Compound & Symmetry & Case & experiment & Method & Remark & Result \\
\hline
rhombohedral La8SbP3Te4 & R-3m & As_{P} center, 1 in 6 & - & vdW-DF & - & average DOS within approximately ±0.4 eV of the Fermi level 0.456 states/eV per atom \\
BaLaPd2Sb2 & P-3m1 & Bi substituting for Sb, 1 in 8 & - & r²SCAN & doubtful & average DOS within approximately ±0.4 eV of the Fermi level 0.406 states/eV per atom \\
rhombohedral Cd2In2O5(11-20) & R3m & 7.1 Å film & - & MACE-MPA-0 (machine-learned potential) & - & surface energy σ 0.73 J m⁻² \\
CrPt6Au & P4/mmm & Ga substituting for Pt (next to 4 Au and 8 Pt), 1 in 24 & - & PBEsol & - & energy of substitution -1.14 eV \\
monoclinic Cs2OsO2F4(010) & C2/m & 12.6 Å film & - & r²SCAN & - & surface energy σ 0.33 J m⁻² \\
corundum-type indium(III) sulfide & - & - & In2S3 (β, I41/amd): band gap 2.0 eV & GW (G₀W₀@r2SCAN) & - & computed maximum bandgap in the neighbourhood of the Fermi energy 1.364 eV; computed E_gap (HOMO-LUMO) 1.364 eV \\
Sc3HfC2S2 & P3m1 & - & - & PET-OMat-S (machine-learned potential) & - & volume 15.3 Å^3/atom \\
Ta3Ga2N & P4132 & (001) surface, 3.5 Å film & - & r²SCAN & - & average distance from each atom to its closest neighbor 2.282 Å; film thickness measured between the outermost atomic centers 2.655 Å; shortest interatomic distance 1.998 Å \\
monoclinic BiTeSe4 & P2/m & two-dimensional structure, 1 layer & - & rVV10 & - & cleavage energy E_cl 0.48 J m⁻² \\
tetragonal Li4IrO5 & I4/m & - & - & HSE06 & - & computed band gap 0.00 eV \\
trigonal Pb6S2Se3Te & P-3m1 & neutral Te_{S} center, 48-atom cell, from the pure elements & - & LDA & doubtful: it includes the strain energy of another functional's geometry & defect formation enthalpy ΔH_f 0.30 eV \\
orthorhombic ZnGaSnSb3(010) & Imm2 & 8.9 Å film & - & HSE06 & - & ionization energy 4.82 eV \\
tetragonal Cs2OsO2Cl4(100) & I4/mmm & 10.8 Å film & - & PBEsol & - & ionization energy 5.67 eV \\
tetragonal Ta4NiPt & I422 & - & - & PET-OMat-S (machine-learned potential) & - & volume 16.7 Å^3/atom \\
HfZrCTe & P-3m1 & (11-20) surface, 8.7 Å film & - & PBEsol & - & work function Φ 3.95 eV \\
orthorhombic Ca2SnSe4 & Cmmm & - & - & HSE06 & doubtful & computed maximum bandgap in the neighbourhood of the Fermi energy 1.216 eV \\
trigonal TaW3S7Te & P3m1 & neutral Vac_{S} center (site 7 of 7), 36-atom cell, from the pure elements & - & r2SCAN+SOC & doubtful: it includes the strain energy of another functional's geometry & defect formation enthalpy ΔH_f 2.83 eV \\
WPd12 & Im-3 & - & - & HSE06 & - & average DOS within approximately ±0.4 eV of the Fermi level 0.689 states/eV per atom \\
orthorhombic ordered PbS0.75Se0.25 & Fmm2 & neutral S_{Pb} center (next to 5 S and 1 Se), 32-atom cell & - & r²SCAN & doubtful: the moment doesn't fit the electron count, so bands are partly filled on this k-mesh & computed maximum bandgap in the neighbourhood of the Fermi energy 0.507 eV; computed E_gap (HOMO-LUMO) 0.000 eV \\
orthorhombic MnAu2Sn6(110) & Immm & 11.1 Å film & - & r²SCAN & - & work function Φ 4.36 eV \\
zinc-blende gallium(III) arsenide & - & Ti_{Ga} center, 1 in 16 & undoped GaAs (cubic, F-43m): band gap 1.42 eV (direct) & LDA & - & computed maximum bandgap in the neighbourhood of the Fermi energy 0.640 eV; computed E_gap (HOMO-LUMO) 0.000 eV \\
monoclinic Zn3SnSi2O9 & C2 & - & - & PBEsol & - & electron effective mass 0.41 m₀ \\
stannite-type CZGSe & - & Ir_{Cu} center, 1 in 8 & - & PBEsol & - & energy of substitution 2.25 eV \\
Au7Cu2 & P-62m & (10-10) surface, 13.3 Å film & - & r2SCAN+D3(BJ) & - & work function Φ 5.13 eV \\
tetragonal CaRh2Al2 & P4/mbm & - & - & PBEsol & - & average DOS within approximately ±0.2 eV of the Fermi level 0.305 states/eV per atom; G_VRH 55.79 GPa; Young's modulus (Voigt–Reuss–Hill average) 147.0 GPa; elastic stiffness constant C11 234.4 GPa; elastic stiffness constant C12 114.1 GPa; elastic stiffness constant C13 64.38 GPa \\
monoclinic Ga2SSeTe & Cm & Cl_{S} center, 1 in 6 & - & r²SCAN & - & computed maximum bandgap in the neighbourhood of the Fermi energy 0.921 eV; computed E_gap (HOMO-LUMO) 0.000 eV \\
tetragonal Nb5Te4 & I4/m & Sc_{Nb} center (7-fold site), 1 in 15 & - & HSE06 & - & average DOS within approximately ±0.4 eV of the Fermi level 0.280 states/eV per atom \\
NiAl2O4 & I41/amd & - & - & r²SCAN & - & average DOS within approximately ±0.4 eV of the Fermi level 0.125 states/eV per atom; spin polarization P close to the Fermi level -100 %; maximum atom-resolved spin moment 1.642 μ_B \\
hexagonal CaMg3Cu3(0001) & P6_3/m & 6.3 Å film & - & SG4 & - & average DOS within approximately ±0.2 eV of the Fermi level 0.523 states/eV per atom \\
EuHg3 & P63/mmc & - & - & r²SCAN & not the ground state & net spin moment 1.81 μB/atom \\
trigonal RaPbTeO6(11-20) & P312 & 5.5 Å film & - & HSE06 & - & computed E_g (direct) 3.355 eV \\
hexagonal CaPt3Al2 & P6/mmm & - & - & PBEsol & doubtful & average DOS within approximately ±0.4 eV of the Fermi level 0.264 states/eV per atom \\